formula	theory	remark	segregation energy from the same defect in bulk NiSi2 (negative if bound) [eV]
diffusion of the interstitial C along the Σ3 (111)[1-10] symmetric tilt grain boundary in fluorite NiSi2	RPBE	not checked against measurements; some host atoms leave their sites in the lowest form	-1.21